DFT results

* zirconium germanate (I4̄m2): HSEsol theoretical band gap 4.44 eV